At the transition-state theory on rev-vdW-DF2//r²SCAN+rVV10 (no better than guessing on published processes) level, the initial uptake of HfCl4 after the inhibitor (dimethylamino)trimethylsilane (100 Pa; a full layer wherever it stays) on clean Mo(110) vs. amorphous SiO2 with 4.1 OH/nm² (partial pressure of the precursor: 10 Pa) (remark: this method missed its lab check on sticking probabilities; first steps on ideal surfaces, not a film's selectivity; one patch of a glass that a learned potential made; the slab has a lower form; this approach missed its lab check on selectivity; uptake on Mo(110) is rough; uptake on SiO2 may be too high) shows a log10 of the uptake rate ratio of Mo(110) to SiO2 at 150 °C of 11.6 and a log10 of the uptake rate ratio of Mo(110) to SiO2 at 250 °C of 9.4.